First-principles data

Compound & Symmetry & System & Method & Remark & Result \\
\hline
gas-phase dissociative electron attachment e⁻ + SbCl2(NHMe) → SbCl2 + NHMe⁻ & - & - & B2GP-PLYP-D3(BJ)//ωB97X-D3(BJ) & not checked against measurements & thermochemical reaction threshold ΔE(0 K) 2.29 eV \\
hexagonal GaN & - & complex of a substitutional iron impurity at the gallium site and a gallium vacancy, charge -3, spin 5/2, about C1 symmetry, nucleus: N with 3 Ga at 1.91 to 1.94 Å and 1 Fe at 2.03 Å, 2.03 Å from the atom with the most spin & r2SCAN on HSE06 geometries & - & C$_Q$(¹⁴N) -0.95 MHz; net spin within the atom's Voronoi cell 0.143 electrons \\
HfCp2Cl2 adsorbed on bare Co(0001) & - & coverage 1.19 per nm², intact & r2SCAN+rVV10 & this method missed its lab check & binding energy to the surface (negative if bound) -1.62 eV \\
substitutional In at the Si site 3.0 Å below the Co/Si-terminated CoSi(100) surface & - & - & RPBE on rescaled rev-vdW-DF2 geometries & the same calculation in rev-vdW-DF2 missed its lab check on pure metals & E$_{seg}$ (vs. equivalent site 4.4 Å deep, negative when this site is preferred) -0.08 eV \\
amorphous In-Ga-Zn oxide (In:Ga:Zn = 1:1:4) & - & O atom (bonded to 4 Zn at 1.96 to 2.07 Å), defect-free, quenched sample 4 & LAK on r2SCAN geometries & such values missed their lab check; a learned potential made the glass & ¹⁷O quadrupolar coupling constant C_Q 1.62 MHz \\
zinc blende GaAs & F$\bar{4}$3m & substitutional niobium impurity at the gallium site & r2SCAN with HSE06 band edges & - & zero-phonon energy for electron capture at a centre of charge +1 1.06 eV; Franck-Condon shift d$_{FC}$ for capture of an electron by a center of charge +1 0.13 eV; average phonon energy for electron capture in charge state +1 25 meV; lower bound on the HR factor for electron capture at charge +1 5.2; classical CC-diagram barrier to nonradiative electron trapping by a defect of charge +1 1.66 eV; emission FWHM at 300 K for electron capture in charge state +1 0.20 eV \\
polar o-phase (Pca21) ZrO$_2$ (001) film with 6 layers of metal ions and vacuum on both sides & - & polar c axis, 1 O replaced by N on the positive surface and 1 by F on the negative surface per 27 Å² cell & r2SCAN on r2SCAN+rVV10 geometries & not checked against measurements & γ$_{surf}$ (mean of both faces, relative to the crystal and free HF and NH3 and H2O at 0 K) 2.2 J m⁻²; energy relative to the bulk monoclinic (P21/c) phase and free HF and NH3 and H2O at 0 K 655.4 meV per cation; E$_{rel}$ of the parent crystal (reference: bulk monoclinic P21/c) 50.0 meV per cation; ΔE$_{vac}$ (P+ surface minus P− surface) 0.48 eV \\
zinc blende Ge$_{0.5}$Si$_{0.5}$ & - & nitrogen interstitial, ordered model, q = -1 & HSE06 hybrid DFT & from a small supercell, whose images affect the defect strongly & shortest N–Si interatomic distance 1.69 Å; k$_{stretch}$(N–Si) for the nearest Si 21.7 eV/Å²; separation of nitrogen from its 2nd nearest neighbouring silicon atom 1.78 Å; k$_{stretch}$(N–Si) for the 2nd closest Si atom to N 11.9 eV/Å²; shortest N–Ge interatomic distance 1.91 Å; k$_{stretch}$(N–Ge) for the nearest Ge 13.6 eV/Å² \\